| compound | space group | case | theory | remark | result |
|---|---|---|---|---|---|
| ScY₂Mg₃(110) | P4/mmm | thickness t = 10.4 Å | LDA | - | work function 3.1 eV |
| V2TiO5 | Cmcm | - | PBEsol | - | density of states within about 0.4 eV of the Fermi level 0.676 states/eV per atom; spin polarisation near the Fermi level 91.24 %; shear modulus (Hill average) 45.10 GPa; Young's modulus (Hill average) 124.1 GPa; largest spin moment on one atom 1.439 μB; Poisson's ratio (Hill average) 0.376 |
| CoIrGe₂ | Fm-3m | - | PBEsol | - | density of states within about 0.2 eV of the Fermi level 0.652 states/eV per atom; mean Fermi velocity 4.093 10⁵ m/s; spin polarisation near the Fermi level -29.24 %; shear modulus (Hill average) 37.64 GPa; Young's modulus (Hill average) 106.2 GPa; elastic constant C11 243.2 GPa |
| ReCsCl₆ | - | (11-20) thin film, ~14 Å thick, indexed on the ordered crystal's axes | PBEsol | - | density of states within about 0.2 eV of the Fermi level 0.662 states/eV per atom; spin polarisation near the Fermi level 99.99 %; largest spin moment on one atom 1.269 μB |
| SnNi(10-11) | P6/mmm | thickness t = 5.2 Å | HSE06 | doubtful: it includes the strain energy of another functional's geometry | surface energy 1.1 J/m² |
| Ga₂Ti₆N | P4/mmm | Si_Ga center, 1-in-8 replacement | HSE06 | - | density of states within about 0.4 eV of the Fermi level 0.588 states/eV per atom |
| In₅Nb₂(100) | P4/mbm | thickness t = 15.0 Å | HSE12s+SOC | - | work function 4.1 eV |
| PtHf₁₀Sb₅ | C2 | neutral V_Hf center (15-fold site), 32-atom cell, chemical potentials of the pure elements | TM | doubtful: it includes the strain energy of another functional's geometry | formation energy 2.5 eV |
| VUC₂ | Pnma | - | HSE06 | - | density of states within about 0.4 eV of the Fermi level 0.532 states/eV per atom |
| cubic double perovskite strontium aluminum tantalate | - | S_O center, S doping level: 16.7% | HSE06 | - | calculated widest gap near the Fermi level 5.196 eV; calculated gap between filled and empty levels 5.196 eV |
| MgBa₂B₂O₆ | R-3m | Si_B center, Si doping level: 12.5% | HSE06@PBE | doubtful | calculated widest gap near the Fermi level 2.306 eV |
| Ga₂Al₄Pd₃Ru₃ | C2/m | - | PET-OMAD-S (machine-learned potential) | - | bulk modulus 178 GPa |
| Cd₃Mg₂S₅ | R3m | neutral V_S center (site 4 of 5), 30-atom cell, chemical potentials of the pure elements | r2SCAN | - | formation energy 3.4 eV |
| Mo₅Nb₆Ge | Immm | - | PBEsol | - | bulk modulus 221 GPa |
| SnGeSi₄ | I-4m2 | - | r2SCAN | - | lattice constant a 3.997 Å; lattice constant c 17.06 Å |
| RuAg2Zn5 | Fmmm | neutral Ag vacancy, 32-atom cell | r2SCAN | - | mean outward shift of the defect site's first shell of neighbours -0.060 Å; largest shift of a host atom 0.230 Å |